First-principles data

Formula & System & Theory & Remark & Result \\
\hline
c-indium oxide & oxygen–molybdenum complex (O(i)–Mo(In)), charge state 0, C1 symmetry & RPBE at r2SCAN's lattice & - & bond length r(O–Mo) in the defect centre 1.825 Å \\
hydroxylated monoclinic ZrO2(-111), with 4.5 bridging OH per nm² & O atom (bonded to Mo; accepting an H bond from O) of intact adsorbed MoOCl4, coverage 0.75 per nm² & r2SCAN+rVV10 & a bond of the surface opens & bonded O–Mo distance 1.68 Å; hydrogen-bond distance to the H of the donor O–H group 1.86 Å; height h above the top non-H atom of the adsorbate-free slab 1.1 Å \\
clean Si(100)-p(2×2) with buckled dimers & O atom (in ClMoO2; bonded to Mo, and to Si of the surface; one of 2 alike) of reacted MoO2Cl2 (split into ClMoO2 (on Si) and Cl (on Si)), adsorbed at an areal density of 0.85/nm² & r2SCAN+rVV10 & other products may be lower & bonded O–Mo distance 1.92 Å; r(O_ads–Si_surf) 1.68 Å; height h above the top non-H atom of the adsorbate-free slab 1.3 Å \\